Calculated properties

crystal & space group & functional & volume [Å³/atom] \\
\hline
BaBF5 & Pmn21 & r2SCAN & 13.5 \\